DFT results

r²SCAN gives Ta2Zr2CN (space group P3m1) a ρ$_{calc}$ of 10.53 g cm⁻³, a mean nearest-neighbor separation of 2.221 Å, a lattice parameter along the a axis of 3.180 Å, a c-axis lattice parameter of 10.27 Å and a mean distance between the zirconium site and the 3 closest atoms of 2.298 Å. GGA-PBEsol gives cupric telluride (CuTe) (space group No. 160) a wavenumber of the lowest-lying optical phonon at the Brillouin zone centre (negative if imaginary) of 62.37 cm⁻¹. PET-OMAD-S (machine-learned potential) predicts that monoclinic WO3 (space group P21/c) (at 5 GPa) (remark: without LO-TO splitting) has an ω$_{max}$(Γ) of 1049 cm⁻¹. PET-OMat-S (machine-learned potential) gives Sr$_{2}$PtAu (space group No. 123) an elastic constant C$_{44}$ of 19.93 GPa, a ν$_{H}$ of 0.299, an isotropic aggregate V$_{P}$ of 2.895 km s⁻¹, a v$_{t}$ (polycrystal) of 1.549 km s⁻¹ and a Debye temperature (elastic) of 172.1 K. PET-MAD-S 1.6 (machine-learned potential) gives Cs$_{2}$ZnF$_{4}$ (space group No. 139) (remark: without LO-TO splitting) an ω$_{max}$(Γ) of 387 cm⁻¹. GGA-PBEsol predicts that BaSn$_{2}$O$_{3}$ (space group No. 15) (remark: without LO-TO splitting) has an ω$_{max}$(Γ) of 597 cm⁻¹. HSE gives Pb$_{3}$Zn$_{2}$S$_{3}$Te$_{2}$ (space group No. 160) (on the lattice of Pb3Cd2S3Te2) a mean nearest-neighbor separation of 2.789 Å and a mean distance between the zinc site and the 6 closest atoms of 2.890 Å. PET-OMAD-S (machine-learned potential) predicts that Hf$_{2}$C (space group No. 162) has a formation energy of -0.67 eV per atom. rigid-ion Morse (force field) predicts that MgO (space group Fm-3m) (+3.6% biaxial strain in the (110) plane, other dimensions held) has an energy difference ΔE with respect to the unstrained lattice of 28.17 meV/atom and a mean in-plane normal stress in the tension-positive convention of 12.06 GPa. r²SCAN predicts that MgCoSb (space group No. 216) has an atomic volume of 18.0 Å³/atom. PBEsol+DMFT gives NbW$_{3}$ (space group No. 123) a maximum long-time d-shell magnetic moment in the paramagnetic phase of 0.000 μB, a largest equal-time local magnetic moment of any d shell of 1.695 μB and a quasiparticle mass renormalisation of 1.016. SOGGA predicts that RhNiZn$_{2}$ (space group No. 123) has a density of electronic states g(E) within roughly 0.2 eV on either side of the Fermi level of 0.350 states/eV per atom and an average band velocity magnitude at E$_{F}$ of 5.042 10⁵ m/s. LDA gives NbWSiC3 (space group P3m1) an atomic volume of 12.0 Å³/atom. SevenNet-l3i5 (machine-learned potential) gives Li$_{3}$AgTe (space group No. 176) (remark: without LO-TO splitting) an ω$_{max}$(Γ) of 303 cm⁻¹. HSEsol predicts that Ti$_{6}$ZnSn (space group No. 200) has a calculated E$_{gap}$ of 0.00 eV. r²SCAN+D3(BJ) predicts that silicon(IV) chloride (SiCl$_{4}$) (space group No. 121) (on the lattice of SiBr4) (remark: without LO-TO splitting) has an ω$_{max}$(Γ) of 593 cm⁻¹. GFN1-xTB (tight binding) gives Al$_{3}$PAs$_{2}$ (space group No. 119) (remark: without LO-TO splitting) an ω$_{max}$(Γ) of 401 cm⁻¹. MACE-MPA-0 (machine-learned potential) predicts that Ca$_{2}$AuGa$_{3}$ (space group No. 8) has a Hill shear modulus of 28.42 GPa, a Hill-averaged Young's modulus of 71.39 GPa, a ν$_{H}$ of 0.256, an isotropic aggregate V$_{P}$ of 3.755 km s⁻¹, a v$_{t}$ (polycrystal) of 2.151 km s⁻¹ and a Debye temperature (elastic) of 254.2 K. LMBJ predicts that MgCu$_{2}$GeTe$_{4}$ (space group No. 121) has a conduction-band effective mass of 0.33 m0. HSEsol gives titanium trisulphide (TiS$_{3}$) (space group No. 63) (-0.75% biaxial strain in the (010) plane) a calculated E$_{gap}$ of 0.91 eV. In experiments on unstrained TiS3 (P21/m), the band gap is 1.3 eV. HSE gives Hf$_{3}$Rh$_{3}$Ni$_{2}$B (space group No. 189) a formation energy of -0.93 eV per atom. r²SCAN predicts that Ga$_{2}$Al$_{3}$S$_{8}$ (space group No. 12) has a first-shell ⟨d⟩ at the S site of 2.374 Å. GGA-PBEsol gives platinous sulfide (PtS) (space group No. 131) (+1.5% shear strain between [110] and [001]) an energy difference ΔE with respect to the unstrained lattice of 0.366 meV/atom and a shearing stress (τ) of 0.427 GPa. HSE predicts that Ag$_{2}$CdSnSe$_{2}$S$_{2}$ (space group No. 6) has an atomic volume of 26.8 Å³/atom.